DFT results

Ba₂NiRuO₆ [R-3m, No. 166] | r2SCAN+U | single-axis rms displacement u_rms (Ba, 0 K) 0.038 Å | single-axis rms displacement u_rms (Ni, 0 K) 0.039 Å | single-axis rms displacement u_rms (Ru, 0 K) 0.031 Å | single-axis rms displacement u_rms (O, 0 K) 0.062 Å
AuAl5S8 [F-43m] | r2SCAN meta-GGA | single-axis rms displacement u_rms (Au, 0 K) 0.042 Å | single-axis rms displacement u_rms (Al, 0 K) 0.053 Å | single-axis rms displacement u_rms (S, 0 K) 0.048 Å
MnZr(AsO4)2 [I-4m2] | r2SCAN+U | single-axis rms displacement u_rms (Mn, 0 K) 0.043 Å | single-axis rms displacement u_rms (Zr, 0 K) 0.032 Å | single-axis rms displacement u_rms (As, 0 K) 0.033 Å | single-axis rms displacement u_rms (O, 0 K) 0.059 Å
SrCu2S2 [Pnma] | r2SCAN meta-GGA | single-axis rms displacement u_rms (Sr, 0 K) 0.043 Å | single-axis rms displacement u_rms (Cu, 0 K) 0.053 Å | single-axis rms displacement u_rms (S, 0 K) 0.051 Å
Na₂Er₂O(BO₃)₂ [P2₁/c, No. 14] | r2SCAN meta-GGA | single-axis rms displacement u_rms (Na, 0 K) 0.066 Å | single-axis rms displacement u_rms (Er, 0 K) 0.030 Å | single-axis rms displacement u_rms (B, 0 K) 0.052 Å | single-axis rms displacement u_rms (O, 0 K) 0.058 Å
Y₃In₃TiS₈ [R-3m, No. 166] | r2SCAN+rVV10 | single-axis rms displacement u_rms (Y, 0 K) 0.041 Å | single-axis rms displacement u_rms (In, 0 K) 0.056 Å | single-axis rms displacement u_rms (Ti, 0 K) 0.048 Å | single-axis rms displacement u_rms (S, 0 K) 0.053 Å
LaCuO₂ [P6₃/mmc, No. 194] | r2SCAN meta-GGA | single-axis rms displacement u_rms (La, 0 K) 0.036 Å | single-axis rms displacement u_rms (Cu, 0 K) 0.050 Å | single-axis rms displacement u_rms (O, 0 K) 0.059 Å
CaPtIrO6 [P-31c] | r2SCAN meta-GGA | single-axis rms displacement u_rms (Ca, 0 K) 0.048 Å | single-axis rms displacement u_rms (Pt, 0 K) 0.027 Å | single-axis rms displacement u_rms (Ir, 0 K) 0.027 Å | single-axis rms displacement u_rms (O, 0 K) 0.054 Å
Mn₃C [Pnma, No. 62] | r2SCAN meta-GGA | single-axis rms displacement u_rms (Mn, 0 K) 0.041 Å | single-axis rms displacement u_rms (C, 0 K) 0.062 Å
Sr₃Al₂N₄ [Pnna, No. 52] | r2SCAN meta-GGA | single-axis rms displacement u_rms (Sr, 0 K) 0.041 Å | single-axis rms displacement u_rms (Al, 0 K) 0.044 Å | single-axis rms displacement u_rms (N, 0 K) 0.059 Å
Li₃GdP₂ [P-3m1, No. 164] | r2SCAN meta-GGA | single-axis rms displacement u_rms (Li, 0 K) 0.089 Å | single-axis rms displacement u_rms (Gd, 0 K) 0.034 Å | single-axis rms displacement u_rms (P, 0 K) 0.051 Å
Y₂CrSbO₇ [Imma, No. 74] | r2SCAN+U | single-axis rms displacement u_rms (Y, 0 K) 0.038 Å | single-axis rms displacement u_rms (Cr, 0 K) 0.035 Å | single-axis rms displacement u_rms (Sb, 0 K) 0.027 Å | single-axis rms displacement u_rms (O, 0 K) 0.053 Å